Q: What does r2SCAN meta-GGA give for V2Ir3Pt (space group Cmmm, No. 65) (remark: metallic, and in good metals electrons carry most of the heat)?
A: The K/μ is 1.81, the compressional wave velocity is 5.53 km/s, the shear sound velocity is 3.12 km/s, the average acoustic velocity is 3.47 km/s, the ΘD is 429 K and the theoretical minimum κL is 1.1 W/(m·K).

Q: What does r2SCAN meta-GGA give for Cu2SiSe3 (space group Imm2)?
A: The K/μ is 2.37, the compressional wave velocity is 4.63 km/s, the shear sound velocity is 2.40 km/s, the average acoustic velocity is 2.69 km/s, the ΘD is 292 K and the theoretical minimum κL is 0.70 W/(m·K).

Q: What does r2SCAN meta-GGA give for MgPd6In5 (space group Cmmm, No. 65) (remark: metallic, and in good metals electrons carry most of the heat)?
A: The K/μ is 3.46, the compressional wave velocity is 4.24 km/s, the shear sound velocity is 1.93 km/s, the average acoustic velocity is 2.18 km/s, the ΘD is 252 K and the theoretical minimum κL is 0.68 W/(m·K).

Task: estimate the r2SCAN meta-GGA result for TmMn2 (space group P63/mmc) (remark: metallic, and in good metals electrons carry most of the heat).
Answer: K/μ 1.27, compressional wave velocity 3.86 km/s, shear sound velocity 2.39 km/s, average acoustic velocity 2.64 km/s, ΘD 293 K and theoretical minimum κL 0.67 W/(m·K)

Q: What does r2SCAN+rVV10 give for C8H8O4F2 (space group P-1)?
A: The K/μ is 1.94, the compressional wave velocity is 4.05 km/s, the shear sound velocity is 2.24 km/s, the average acoustic velocity is 2.49 km/s, the ΘD is 358 K and the theoretical minimum κL is 1.1 W/(m·K).

Q: What does r2SCAN meta-GGA give for Sc4Co3Rh (space group Pmmm) (remark: metallic, and in good metals electrons carry most of the heat)?
A: The K/μ is 1.65, the compressional wave velocity is 5.74 km/s, the shear sound velocity is 3.32 km/s, the average acoustic velocity is 3.69 km/s, the ΘD is 438 K and the theoretical minimum κL is 1.1 W/(m·K).

Task: estimate the r2SCAN meta-GGA result for Rb2K2IrO4 (space group C2/m, No. 12).
Answer: K/μ 1.73, compressional wave velocity 3.38 km/s, shear sound velocity 1.93 km/s, average acoustic velocity 2.14 km/s, ΘD 235 K and theoretical minimum κL 0.55 W/(m·K)

Q: What does r2SCAN meta-GGA give for Nd4Mg7Ge6 (space group C2/m, No. 12) (remark: metallic, and in good metals electrons carry most of the heat)?
A: The K/μ is 1.37, the compressional wave velocity is 5.01 km/s, the shear sound velocity is 3.05 km/s, the average acoustic velocity is 3.37 km/s, the ΘD is 353 K and the theoretical minimum κL is 0.77 W/(m·K).

Q: What does r2SCAN meta-GGA give for Sc4IrAg3 (space group P4/mmm) (remark: metallic, and in good metals electrons carry most of the heat)?
A: The K/μ is 4.03, the compressional wave velocity is 4.25 km/s, the shear sound velocity is 1.83 km/s, the average acoustic velocity is 2.07 km/s, the ΘD is 231 K and the theoretical minimum κL is 0.62 W/(m·K).

Q: What does r2SCAN meta-GGA give for Ta2Al4C5 (space group R-3m, No. 166) (remark: metallic, and in good metals electrons carry most of the heat)?
A: The K/μ is 1.45, the compressional wave velocity is 7.73 km/s, the shear sound velocity is 4.63 km/s, the average acoustic velocity is 5.13 km/s, the ΘD is 682 K and the theoretical minimum κL is 1.9 W/(m·K).

Q: What does r2SCAN+rVV10 give for Ba2BiAs (space group Cmcm, No. 63) (remark: metallic, and in good metals electrons carry most of the heat)?
A: The K/μ is 2.11, the compressional wave velocity is 2.91 km/s, the shear sound velocity is 1.56 km/s, the average acoustic velocity is 1.75 km/s, the ΘD is 156 K and the theoretical minimum κL is 0.30 W/(m·K).

Task: estimate the r2SCAN meta-GGA result for Ni6Zn2C (space group P4/mmm) (remark: metallic, and in good metals electrons carry most of the heat).
Answer: K/μ 2.29, compressional wave velocity 6.08 km/s, shear sound velocity 3.20 km/s, average acoustic velocity 3.57 km/s, ΘD 484 K and theoretical minimum κL 1.4 W/(m·K)

Task: estimate the r2SCAN meta-GGA result for Sc8CN3S3 (space group R-3m, No. 166) (remark: metallic, and in good metals electrons carry most of the heat).
Answer: K/μ 1.40, compressional wave velocity 8.30 km/s, shear sound velocity 5.02 km/s, average acoustic velocity 5.54 km/s, ΘD 669 K and theoretical minimum κL 1.7 W/(m·K)

Q: What does r2SCAN meta-GGA give for ZrTi2N4 (space group Cmcm) (remark: metallic, and in good metals electrons carry most of the heat)?
A: The K/μ is 1.55, the compressional wave velocity is 9.32 km/s, the shear sound velocity is 5.49 km/s, the average acoustic velocity is 6.08 km/s, the ΘD is 830 K and the theoretical minimum κL is 2.4 W/(m·K).

Task: estimate the r2SCAN+U result for MnV(PO4)2 (space group P2_1/m, No. 11).
Answer: K/μ 1.25, compressional wave velocity 5.61 km/s, shear sound velocity 3.49 km/s, average acoustic velocity 3.85 km/s, ΘD 503 K and theoretical minimum κL 1.3 W/(m·K)

Task: estimate the r2SCAN meta-GGA result for Mn5As4 (space group I4/m) (remark: metallic, and in good metals electrons carry most of the heat).
Answer: K/μ 1.55, compressional wave velocity 3.68 km/s, shear sound velocity 2.17 km/s, average acoustic velocity 2.40 km/s, ΘD 273 K and theoretical minimum κL 0.65 W/(m·K)

Q: What does r2SCAN meta-GGA give for CoCu3Ga6 (space group P3m1, No. 156) (remark: metallic, and in good metals electrons carry most of the heat)?
A: The K/μ is 2.03, the compressional wave velocity is 5.00 km/s, the shear sound velocity is 2.73 km/s, the average acoustic velocity is 3.04 km/s, the ΘD is 373 K and the theoretical minimum κL is 0.99 W/(m·K).

Q: What does r2SCAN meta-GGA give for La3TiAl8 (space group R3m) (remark: metallic, and in good metals electrons carry most of the heat)?
A: The K/μ is 1.65, the compressional wave velocity is 5.46 km/s, the shear sound velocity is 3.16 km/s, the average acoustic velocity is 3.51 km/s, the ΘD is 378 K and the theoretical minimum κL is 0.86 W/(m·K).

Task: estimate the r2SCAN+U result for ludwigite-type Ni2CrO2(BO3).
Answer: K/μ 2.14, compressional wave velocity 7.91 km/s, shear sound velocity 4.24 km/s, average acoustic velocity 4.74 km/s, ΘD 671 K and theoretical minimum κL 2.1 W/(m·K)

Q: What does r2SCAN meta-GGA give for LaMg2Ga (space group Cmcm, No. 63) (remark: metallic, and in good metals electrons carry most of the heat)?
A: The K/μ is 1.60, the compressional wave velocity is 4.48 km/s, the shear sound velocity is 2.62 km/s, the average acoustic velocity is 2.91 km/s, the ΘD is 297 K and the theoretical minimum κL is 0.64 W/(m·K).

Q: What does r2SCAN meta-GGA give for Sr7Sn3N2 (space group Cmmm, No. 65) (remark: metallic, and in good metals electrons carry most of the heat)?
A: The K/μ is 1.32, the compressional wave velocity is 4.15 km/s, the shear sound velocity is 2.55 km/s, the average acoustic velocity is 2.81 km/s, the ΘD is 272 K and the theoretical minimum κL is 0.54 W/(m·K).

Q: What does r2SCAN+rVV10 give for Rb2S2 (rubidium disulfide) (space group Immm, No. 71)?
A: The K/μ is 3.42, the compressional wave velocity is 3.00 km/s, the shear sound velocity is 1.38 km/s, the average acoustic velocity is 1.55 km/s, the ΘD is 139 K and the theoretical minimum κL is 0.29 W/(m·K).

Q: What does r2SCAN meta-GGA give for MnCu5Sn2 (space group P4/mmm) (remark: metallic, and in good metals electrons carry most of the heat)?
A: The K/μ is 4.60, the compressional wave velocity is 4.10 km/s, the shear sound velocity is 1.68 km/s, the average acoustic velocity is 1.91 km/s, the ΘD is 233 K and the theoretical minimum κL is 0.70 W/(m·K).

Q: What does r2SCAN+U give for NiMnO2F2 (space group P2/c, No. 13)?
A: The K/μ is 2.02, the compressional wave velocity is 7.15 km/s, the shear sound velocity is 3.91 km/s, the average acoustic velocity is 4.36 km/s, the ΘD is 600 K and the theoretical minimum κL is 1.8 W/(m·K).